We ran PBEsol on Si: silicon with 1 As and 2 Ga added, and 1 Si removed, structure e46c00 and found that its energy relative to the starting structure is -0.51 eV.